Computed values

[rev-vdW-DF2//r2SCAN+rVV10] rearranged bare (0001) surface of β-Si3N4 after bromine replaces 4.0 nitrogen atoms per square nanometer in a ratio of 3 Br to one N, removal of one surface atom as SiBr4(g), 1.50 nm^2 surface supercell (remark: not checked against measurements; a rebuilt layer, which a real surface needn't reach; an upper bound): removal energy (at the easiest site found, with any ligands taken from the surface) = 1.57 eV
[HSE06//r2SCAN+rVV10] Si(100)-(2×1):Br (one Br on each dimer atom) with 6.8 Br per nm² replaced by F, removal of one surface atom as SiF(g), 1.18 nm^2 surface supercell (remark: not checked against measurements; an upper bound): removal energy (at the easiest site found, with any ligands taken from the surface) = 5.99 eV
[r2SCAN+rVV10] initially adsorbate-free p(2×2) buckled-dimer Si0.5Ge0.5(100), bearing 6.5 adsorbed H atoms per nm², removal of one surface atom as GeH(g), 1.23 nm^2 surface supercell (remark: not checked against measurements; an upper bound; one random arrangement of the alloy): removal energy (at the easiest site found, with any ligands taken from the surface) = 5.93 eV
[HSE06//r2SCAN+rVV10] TiO2-terminated (001) face of tetragonal SrTiO3, bare to begin with, after each of 5.0 O per nm² is replaced by 2 F, removal of one surface atom as TiF4(g), 1.21 nm^2 surface supercell (remark: not checked against measurements; a rebuilt layer, which a real surface needn't reach; an upper bound; the slab may be too thin): removal energy (at the easiest site found, with any ligands taken from the surface) = 5.13 eV
[HSE06//r2SCAN+rVV10] Ge(111), with one H on each top Ge atom, after replacing 2.4 H per nm² by Cl, removal of one surface atom as GeCl(g), 1.25 nm² cell (remark: not checked against measurements; an upper bound): removal energy (at the easiest site found, with any ligands taken from the surface) = 4.79 eV
[rev-vdW-DF2//r2SCAN+rVV10] initially bare W(100), after adsorbing 30.0 F per nm², removal of one surface atom as WF4(g), 0.80 nm² cell (remark: not checked against measurements; a rebuilt layer, which a real surface needn't reach; an upper bound; r2SCAN+rVV10's magnetism here may be an artefact): removal energy (at the easiest site found, with any ligands taken from the surface) = 3.64 eV
[RPBE//r2SCAN+rVV10] HBr/a-Al2O3 (coverage 9.9 nm⁻², clean starting surface), removal of one surface atom as AlBr3(g), 1.11 nm^2 surface supercell (remark: not checked against measurements; a rebuilt layer, which a real surface needn't reach; an upper bound; one patch of a glass that a learned potential made): removal energy (at the easiest site found, with any ligands taken from the surface) = 0.35 eV
[RPBE//r2SCAN+rVV10] OH/H2O-terminated AlN(0001) (3:1, one ligand on every top Al) after HF adsorption at 8.0 nm⁻², removal of one surface atom as NH3(g), 1.00 nm^2 surface supercell (remark: not checked against measurements; a rebuilt layer, which a real surface needn't reach; an upper bound; the polar slab has an unscreened field; the starting surface has a lower form): removal energy (at the easiest site found, with any ligands taken from the surface) = 0.91 eV
[RPBE//r2SCAN+rVV10] ZrN(100) slab, initially bare, with Br surface coverage of 14.3 atoms per square nanometre, removal of one surface atom as Zr(g), 0.84 nm^2 surface supercell (remark: not checked against measurements; a rebuilt layer, which a real surface needn't reach; an upper bound; its electronic state is in doubt; may include the layer's own relaxation): removal energy (at the easiest site found, with any ligands taken from the surface) = 12.87 eV
[rev-vdW-DF2//r2SCAN+rVV10] initially bare Ru(10-10), after adsorbing 6.5 Br per nm², removal of one surface atom as Ru(g), 0.92 nm² cell (remark: not checked against measurements; an upper bound; its electronic state is in doubt; r2SCAN+rVV10's magnetism here may be an artefact): removal energy (at the easiest site found, with any ligands taken from the surface) = 7.70 eV